formula, case, method, remark, result
Mo(110) with a terrace O density of 0.9 per nm², "etch step *MoO + *O → MoO2(g) (the Mo is an adatom, and takes O from the terrace), lateral cell area of 1.12 nm²", rev-vdW-DF2//r2SCAN+rVV10, not checked against measurements; its electronic state is in doubt; other bonds change too; the open-shell product is less sure, E_rxn to the isolated products 6.30 eV; desorption energy of the gaseous reaction product 6.22 eV
pristine Ru(0001), "reaction [C2H3O2]* + Ru(tmm)(CO)3 → [C2H3O2]Ru(tmm)(CO)2* + CO (Ru(tmm)(CO)3 = tricarbonyl(trimethylenemethane)ruthenium) at a full inhibitor layer of acetic acid (bound by AcOH → C2H3O2* + ½ H2; 7.6 per nm²), less one molecule per cell,, lateral cell area: 1.57 nm²", optB88-vdW//r2SCAN+rVV10, not checked against measurements, "reaction energy before product desorption, relative to the separated reactants 1.23 eV; net reaction energy with reactants and products at infinite separation 1.29 eV"